## α-cristobalite SiO2(101) surface with 4.9 single silanol groups/nm², reaction O-H* + Si(OMe)4 + NH3 → O-Si(OMe)3* + MeOH + NH3 (first ligand exchange), 1.63 nm² cell
r2SCAN+rVV10 results
highest occupied level of the slab (before the step, relative to vacuum): -8.31 eV
lowest unoccupied level of the slab (before the step, relative to vacuum): -1.60 eV
highest occupied level of the slab (after the step, with any gaseous product gone, relative to vacuum): -7.26 eV
lowest unoccupied level of the slab (after the step, with any gaseous product gone, relative to vacuum): -0.81 eV